DFT results

[DFT-PBEsol] Cd5Sn3Se8 in R-3m, +3% (0001) biaxial strain: DOS near EF (about ±0.4 eV) = 0.153 states/eV per atom, strain energy = 11.28 meV per atom, average in-plane normal stress (+ tensile, − compressive) = 2.506 GPa
[DFT-r2SCAN] Si5C3Ge2 in Imm2 (remark: doubtful: it relaxed to a cell whose proportions differ from the given one's by over 8%): DOS near EF (about ±0.4 eV) = 0.094 states/eV per atom
[DFT (LDA)] YbAg2Si2 in Fmmm: DOS near EF (about ±0.4 eV) = 2.040 states/eV per atom
[LDA (VWN)] LaAgPt2Zn2 in Cccm: DOS near EF (about ±0.4 eV) = 0.450 states/eV per atom
[r2SCAN+D3(BJ)] Nb3WS8 in R-3m: DOS near EF (about ±0.4 eV) = 0.500 states/eV per atom, highest phonon frequency at q = 0 for the cell used in the calculation = 408.8 cm-1
[r2SCAN+SOC] NbPd2 in Fmmm: DOS near EF (about ±0.4 eV) = 0.603 states/eV per atom
[DFT-PBEsol] Mn4FeGa in C2/m (remark: doubtful): DOS near EF (about ±0.4 eV) = 1.025 states/eV per atom, spin polarization around the Fermi energy = -1.72 %, maximum site-projected spin moment = 1.895 μB
[DFT-HSE06] Nb10CoIr in C2/m: DOS near EF (about ±0.4 eV) = 0.672 states/eV per atom, highest phonon frequency at q = 0 for the cell used in the calculation = 256.7 cm-1